{"compound": "IrBi3O7", "space_group": "#63", "system": "Cl-on-O substitution (Cl_O) (site 2 of 4), substitution level 1/28", "method": "HSE06", "substitution energy E_sub [eV]": 1.23}
{"compound": "In6Ga2As5Sb3", "space_group": "#6", "system": "Si-on-As substitution (Si_As) (site 3 of 5), substitution level 1/10", "method": "MACE-MPA-0 (machine-learned potential)", "substitution energy E_sub [eV]": 1.09}
{"compound": "VNi2Al", "space_group": "#123", "system": "Cu-on-Ni substitution (Cu_Ni), substitution level 1/16", "method": "r²SCAN+rVV10", "substitution energy E_sub [eV]": 0.75}
{"compound": "MoCr4Pt", "space_group": "#216", "system": "W-on-Cr substitution (W_Cr), substitution level 1/16", "method": "LDA", "remark": "doubtful: it includes the strain energy of another functional's geometry", "substitution energy E_sub [eV]": 0.69}
{"compound": "L12 Pd3Sn", "system": "Ca-on-Pd substitution (Ca_Pd), substitution level 1/24", "method": "PET-MAD-S 1.6+D3(BJ) (machine-learned potential)", "substitution energy E_sub [eV]": -0.08}
{"compound": "MgFeF4", "space_group": "#15", "system": "Cl-on-F substitution (Cl_F) (next to 1 Fe and 2 Mg), substitution level 1/16", "method": "AM05", "remark": "doubtful: it includes the strain energy of another functional's geometry", "substitution energy E_sub [eV]": 2.66}
{"compound": "CuAu-ordered CuInS2", "space_group": "P-4m2", "system": "Li substituting for Cu, 1 in 8", "method": "SOGGA", "remark": "doubtful: it includes the strain energy of another functional's geometry", "substitution energy E_sub [eV]": -1.67}
{"compound": "Hf4SeS", "space_group": "P-6m2", "system": "Cl substituting for S, 1 in 4", "method": "MACE-MPA-0 (machine-learned potential)", "substitution energy E_sub [eV]": 1.28}
{"compound": "Ni2AuSe3", "space_group": "#164", "system": "Pd-on-Ni substitution (Pd_Ni) (6-fold site), substitution level 1/12", "method": "PET-OMat-S (machine-learned potential)", "substitution energy E_sub [eV]": -0.17}
{"compound": "WC-type zirconium monotelluride", "system": "vanadium-on-Zr substitution, substitution level 1/18", "method": "rMS-RPBEl", "remark": "doubtful: it includes the strain energy of another functional's geometry", "substitution energy E_sub [eV]": 2.11}
{"compound": "TaNb3O10", "space_group": "#1", "system": "S-on-O substitution (S_O) (site 2 of 10), substitution level 1/20", "method": "r²SCAN+D3(BJ)", "substitution energy E_sub [eV]": 3.74}
{"compound": "YPd4Zn8", "space_group": "C2/m", "system": "Cd substituting for Zn (12-fold site), 1 in 16", "method": "PET-OMat-S (machine-learned potential)", "substitution energy E_sub [eV]": 0.44}
{"compound": "Mo2V2S7Se", "space_group": "#156", "system": "Cr-on-Mo substitution (Cr_Mo) (site 1 of 2), substitution level 1/6", "method": "rVV10", "substitution energy E_sub [eV]": 0.83}
{"compound": "Zr2TiCN2", "space_group": "#156", "system": "Hf-on-Zr substitution (Hf_Zr) (next to 3 C and 3 N), substitution level 1/8", "method": "PBEsol", "substitution energy E_sub [eV]": -0.11}
{"compound": "Zr6NiCl15", "space_group": "Im-3m", "system": "Te substituting for Cl (site 1 of 2), 1 in 30", "method": "PET-OMAD-S (machine-learned potential)", "substitution energy E_sub [eV]": 2.19}
{"compound": "In2HgTe2", "space_group": "#2", "system": "Pb-on-In substitution (Pb_In) (next to 2 Hg and 4 Te), substitution level 1/12", "method": "r2SCAN", "substitution energy E_sub [eV]": 0.04}